DFT results

Compound & System & Theory & Defect's formation energy in mid-gap, under the growth that favours it [eV] & Defect's formation energy in mid-gap on its cheapest site, under the growth that favours it [eV] \\
\hline
ferroelectric orthorhombic zirconium oxide & zirconium-site bismuth (Bi_{Zr}) & the study of a defect (r2SCAN, against HSE06's band edges) & 0.51 & 0.51 \\